First-principles data

DFT-r2SCAN gives V<sub>2</sub>AgPd<sub>5</sub> (I4/mmm) (remark: not the ground state; without LO-TO splitting) a highest zone-center phonon frequency of 239 cm-1.